Calculations on wurtzite-type AlN with gallium substituted on 4.17% and lutetium on 4.17% of the cation sites (zero stress, one Al44Ga2Lu2N48 special quasirandom structure (SQS), single-domain) with r²SCAN+rVV10 yield a frozen-ion piezoelectric constant e33 of -0.47 C/m², an internal-strain contribution to the piezoelectric constant e33 of 2.00 C/m² and a clamped-ion C33 of 458 GPa.
With r²SCAN+rVV10, we obtain for wurtzite AlN with Mg on 12.5% of the cation sites and W on 4.17% of the cation sites (stress-free, one quasi-random Al40Mg6W2N48 cell, single domain) a frozen-ion piezoelectric constant e33 of -0.41 C/m², an internal-strain contribution to the piezoelectric constant e33 of 2.26 C/m² and a clamped-ion C33 of 434 GPa.
Calculations on charge-compensated Gd/Si co-doped polar orthorhombic ZrO2 (Pca2_1) with Gd on 12.5% and Si on 6.25% of cation sites and vacancies on 3.12% of O sites (at zero stress, single quasirandom Zr26Gd4Si2O62 supercell without domain walls, tensor axes: 1 long axis, 3 along P (P = 0 in fluorite)) with r²SCAN+rVV10 (remark: the polar phase is strongly distorted; functionals disagree widely) yield a frozen-ion piezoelectric constant e33 of 0.48 C/m² and an internal-strain contribution to the piezoelectric constant e33 of -0.98 C/m².
Calculations on wurtzite AlN with B on 16.7% of the cation sites, with the dopants confined to every second basal plane (stress-free, Al40B8N48 cell, single domain) with r²SCAN+rVV10 yield a frozen-ion piezoelectric constant e33 of -0.45 C/m², an internal-strain contribution to the piezoelectric constant e33 of 1.99 C/m² and a clamped-ion C33 of 521 GPa.
Calculations on charge-compensated Al/Ce co-doped polar orthorhombic Hf0.5Zr0.5O2 (Pca2_1) with Al on 6.25% and Ce on 3.12% of cation sites and vacancies on 1.56% of O sites (at zero stress, single quasirandom Zr15Hf14Al2CeO63 supercell without domain walls, tensor axes: 1 long axis, 3 along P (P = 0 in fluorite)) with r²SCAN+rVV10 yield a frozen-ion piezoelectric constant e33 of 0.59 C/m², an internal-strain contribution to the piezoelectric constant e33 of -2.33 C/m² and a clamped-ion C33 of 431 GPa.
With r²SCAN+rVV10, we obtain for Sc,F-codoped polar orthorhombic ZrO2 (Pca2₁) with Sc on 3.12% of cation sites and F on 1.56% of anion sites (at zero stress, single quasirandom Zr31ScO63F supercell without domain walls, tensor axes: 1 long axis, 3 along P (P = 0 in fluorite)) a frozen-ion piezoelectric constant e33 of 0.64 C/m², an internal-strain contribution to the piezoelectric constant e33 of -2.22 C/m² and a clamped-ion C33 of 419 GPa.
With r²SCAN+rVV10, we obtain for wurtzite Al0.83Sc0.17N with compensating vacancies on 2.08% of the cation sites and compensating vacancies on 2.08% of the N sites (stress-free, one quasi-random Al39Sc8N47 cell, single domain) a frozen-ion piezoelectric constant e33 of -0.43 C/m², an internal-strain contribution to the piezoelectric constant e33 of 2.50 C/m² and a clamped-ion C33 of 397 GPa.
Calculations on Gd,F-codoped polar orthorhombic HfO2 (Pca2₁) with Gd on 3.12% of cation sites and F on 1.56% of anion sites (at zero stress, single quasirandom Hf31GdO63F supercell without domain walls, tensor axes: 1 long axis, 3 along P (P = 0 in fluorite)) with r²SCAN+rVV10 yield a frozen-ion piezoelectric constant e33 of 0.60 C/m², an internal-strain contribution to the piezoelectric constant e33 of -2.02 C/m² and a clamped-ion C33 of 447 GPa.
Calculations on wurtzite-type GaN with calcium substituted on 4.17% and niobium on 2.08% of the cation sites (zero stress, one Ga45Ca2NbN48 special quasirandom structure (SQS), single-domain) with r²SCAN+rVV10 yield a frozen-ion piezoelectric constant e33 of -0.87 C/m², an internal-strain contribution to the piezoelectric constant e33 of 1.74 C/m² and a clamped-ion C33 of 437 GPa.
With r²SCAN+rVV10, we obtain for polar orthorhombic (Pca21) HfO2 with Y on 12.5% of the cation sites and compensating vacancies on 3.12% of the O sites ((111) film at 0% biaxial strain, one quasi-random Hf28Y4O62 cell, single domain, axis 1 the long one and 3 along the polarization as counted from fluorite) a frozen-ion piezoelectric constant e33 of 0.49 C/m², an internal-strain contribution to the piezoelectric constant e33 of -1.13 C/m² and a clamped-ion C33 of 433 GPa.
Calculations on ZrO2 (polar orthorhombic Pca2₁) doped with Ba on 6.25% of the cation sublattice and charge-balanced by vacancies on 3.12% of O sites (Zr30Ba2O62 SQS (one configuration), (001) film, in-plane strain 0% biaxial, single domain, long axis labelled 1, polarization axis labelled 3 with its sense taken from the fluorite parent) with r²SCAN+rVV10 yield a frozen-ion piezoelectric constant e33 of 0.56 C/m², an internal-strain contribution to the piezoelectric constant e33 of -2.27 C/m² and a clamped-ion C33 of 391 GPa.
Calculations on polar o-phase HfO2 with Zr replacing 75% of the cations plane by plane, in adjacent cation planes normal to its b axis (zero external stress, Zr24Hf8O64 periodic cell, one domain, index 1 for the long axis and 3 for the polar axis, pointing along P relative to fluorite) with r²SCAN+rVV10 yield a frozen-ion piezoelectric constant e33 of 0.65 C/m², an internal-strain contribution to the piezoelectric constant e33 of -2.25 C/m² and a clamped-ion C33 of 430 GPa.
With r²SCAN+rVV10, we obtain for wurtzite AlN with Mg and Zr substituting for 25% and 25% of all cations, respectively, and successively filling neighboring (0001) planes (variable-cell relaxation to zero stress, Al24Mg12Zr12N48 supercell, single-domain state) a frozen-ion piezoelectric constant e33 of -0.61 C/m², an internal-strain contribution to the piezoelectric constant e33 of 2.15 C/m² and a clamped-ion C33 of 358 GPa.
With r²SCAN+rVV10, we obtain for wurtzite-phase AlN in which 4.17% vacancies on the cation sublattice are compensated by 4.17% vacancies on the nitrogen sublattice (variable-cell relaxation to zero stress, Al46N46 supercell, single-domain state) a frozen-ion piezoelectric constant e33 of -0.34 C/m², an internal-strain contribution to the piezoelectric constant e33 of 1.85 C/m² and a clamped-ion C33 of 419 GPa.
Calculations on the polar Pca2₁ phase of Hf0.5Zr0.5O2 with 6.25 cat.% Sc and 3.12 cat.% W (at zero stress, single quasirandom Zr15Hf14Sc2WO64 supercell without domain walls, tensor axes: 1 long axis, 3 along P (P = 0 in fluorite)) with r²SCAN+rVV10 yield a frozen-ion piezoelectric constant e33 of 0.64 C/m², an internal-strain contribution to the piezoelectric constant e33 of -2.22 C/m² and a clamped-ion C33 of 438 GPa.
With r²SCAN+rVV10, we obtain for Sc,F-codoped polar orthorhombic HfO2 (Pca2₁) with Sc on 3.12% of cation sites and F on 1.56% of anion sites (at zero stress, single quasirandom Hf31ScO63F supercell without domain walls, tensor axes: 1 long axis, 3 along P (P = 0 in fluorite)) a frozen-ion piezoelectric constant e33 of 0.61 C/m², an internal-strain contribution to the piezoelectric constant e33 of -1.95 C/m² and a clamped-ion C33 of 451 GPa.
Calculations on germanium-doped wurtzite AlN (12.5% of the cation sites) with 4.17% compensating cation vacancies (zero stress, one Al40Ge6N48 special quasirandom structure (SQS), single-domain) with r²SCAN+rVV10 yield a frozen-ion piezoelectric constant e33 of -0.45 C/m², an internal-strain contribution to the piezoelectric constant e33 of 1.91 C/m² and a clamped-ion C33 of 471 GPa.
Calculations on wurtzite AlN with 33.3% Sc on the cation sublattice, the Sc atoms filling neighboring basal planes in turn (variable-cell relaxation to zero stress, Al32Sc16N48 supercell, single-domain state) with r²SCAN+rVV10 yield a frozen-ion piezoelectric constant e33 of -0.57 C/m², an internal-strain contribution to the piezoelectric constant e33 of 2.18 C/m² and a clamped-ion C33 of 372 GPa.
Calculations on wurtzite-type AlN with magnesium substituted on 16.7% and titanium on 16.7% of the cation sites ((0001) film, ε_xx = ε_yy = +1%, single SQS cell (Al32Mg8Ti8N48), single ferroelectric domain) with r²SCAN+rVV10 yield a frozen-ion piezoelectric constant e33 of -0.49 C/m², an internal-strain contribution to the piezoelectric constant e33 of 2.72 C/m² and a clamped-ion C33 of 382 GPa.
With r²SCAN+rVV10, we obtain for wurtzite-type AlN with magnesium substituted on 25% and tantalum on 12.5% of the cation sites (zero stress, one Al30Mg12Ta6N48 special quasirandom structure (SQS), single-domain) a frozen-ion piezoelectric constant e33 of -0.46 C/m², an internal-strain contribution to the piezoelectric constant e33 of 2.51 C/m² and a clamped-ion C33 of 403 GPa.
With r²SCAN+rVV10, we obtain for O-substituted wurtzite Al0.75Sc0.25N (anion-site fraction 12.5%) with compensating cation vacancies (cation-site fraction 4.17%) (zero stress, one Al34Sc12N42O6 special quasirandom structure (SQS), single-domain) a frozen-ion piezoelectric constant e33 of -0.45 C/m², an internal-strain contribution to the piezoelectric constant e33 of 2.46 C/m² and a clamped-ion C33 of 380 GPa.
With r²SCAN+rVV10, we obtain for polar orthorhombic (Pca21) ZrO2 with Ba on 3.12% of the cation sites and Nb on 6.25% of the cation sites (stress-free, one quasi-random Zr29Nb2BaO64 cell, single domain, axis 1 the long one and 3 along the polarization as counted from fluorite) a frozen-ion piezoelectric constant e33 of 0.66 C/m², an internal-strain contribution to the piezoelectric constant e33 of -2.48 C/m² and a clamped-ion C33 of 413 GPa.
With r²SCAN+rVV10, we obtain for wurtzite Al0.75Sc0.25N with Zr on 6.25% of the cation sites and compensating vacancies on 2.08% of the cation sites ((0001) film at +2% biaxial strain, one quasi-random Al32Sc12Zr3N48 cell, single domain) (remark: functionals disagree widely) a frozen-ion piezoelectric constant e33 of -0.28 C/m² and an internal-strain contribution to the piezoelectric constant e33 of 3.56 C/m².
With r²SCAN+rVV10, we obtain for wurtzite AlN with In on 16.7% of the cation sites ((0001) film at -2% biaxial strain, one quasi-random Al40In8N48 cell, single domain) a frozen-ion piezoelectric constant e33 of -0.61 C/m², an internal-strain contribution to the piezoelectric constant e33 of 1.67 C/m² and a clamped-ion C33 of 490 GPa.
Calculations on w-GaN:Sc with Sc at 25% of cation sites, located in every other (0001) cation plane (variable-cell relaxation to zero stress, Ga36Sc12N48 supercell, single-domain state) with r²SCAN+rVV10 yield a frozen-ion piezoelectric constant e33 of -0.91 C/m², an internal-strain contribution to the piezoelectric constant e33 of 2.10 C/m² and a clamped-ion C33 of 383 GPa.
Calculations on wurtzite-type Al0.75Sc0.25N with yttrium substituted on 16.7% of the cation sites (zero stress, one Al28Sc12Y8N48 special quasirandom structure (SQS), single-domain) with r²SCAN+rVV10 yield a frozen-ion piezoelectric constant e33 of -0.50 C/m², an internal-strain contribution to the piezoelectric constant e33 of 3.04 C/m² and a clamped-ion C33 of 339 GPa.
With r²SCAN+rVV10, we obtain for HfO2 (polar orthorhombic Pca2₁) doped with Y on 6.25% of the cation sublattice and charge-balanced by vacancies on 1.56% of O sites (Hf30Y2O63 SQS (one configuration), (001) film, in-plane strain -1% biaxial, single domain, long axis labelled 1, polarization axis labelled 3 with its sense taken from the fluorite parent) a frozen-ion piezoelectric constant e33 of 0.60 C/m², an internal-strain contribution to the piezoelectric constant e33 of -1.69 C/m² and a clamped-ion C33 of 454 GPa.
With r²SCAN+rVV10, we obtain for wurtzite-type ZnO with strontium substituted on 33.3% of the cation sites (zero stress, one Zn32Sr16O48 special quasirandom structure (SQS), single-domain) (remark: linear only in small strains) a frozen-ion piezoelectric constant e33 of -0.52 C/m², an internal-strain contribution to the piezoelectric constant e33 of 1.58 C/m² and a clamped-ion C33 of 229 GPa.
Calculations on wurtzite-type AlN with magnesium substituted on 25% and vanadium on 12.5% of the cation sites (zero stress, one Al30Mg12V6N48 special quasirandom structure (SQS), single-domain) with r²SCAN+rVV10 (remark: the gap is narrow, which makes responses unsure) yield a frozen-ion piezoelectric constant e33 of -0.55 C/m², an internal-strain contribution to the piezoelectric constant e33 of 2.27 C/m² and a clamped-ion C33 of 399 GPa.
With r²SCAN+rVV10, we obtain for wurtzite-type AlN with zinc substituted on 12.5% and silicon on 12.5% of the cation sites (zero stress, one Al36Zn6Si6N48 special quasirandom structure (SQS), single-domain) a frozen-ion piezoelectric constant e33 of -0.52 C/m², an internal-strain contribution to the piezoelectric constant e33 of 1.79 C/m² and a clamped-ion C33 of 486 GPa.
Calculations on wurtzite-type AlN with yttrium substituted on 33.3% of the cation sites ((0001) film, ε_xx = ε_yy = +2%, single SQS cell (Al32Y16N48), single ferroelectric domain) with r²SCAN+rVV10 yield a frozen-ion piezoelectric constant e33 of -0.40 C/m², an internal-strain contribution to the piezoelectric constant e33 of 2.77 C/m² and a clamped-ion C33 of 338 GPa.
Calculations on the polar Pca2₁ phase of ZrO2 with 6.25 cat.% In and 6.25 cat.% Nb (at zero stress, single quasirandom Zr28In2Nb2O64 supercell without domain walls, tensor axes: 1 long axis, 3 along P (P = 0 in fluorite)) with r²SCAN+rVV10 yield a frozen-ion piezoelectric constant e33 of 0.65 C/m², an internal-strain contribution to the piezoelectric constant e33 of -2.37 C/m² and a clamped-ion C33 of 420 GPa.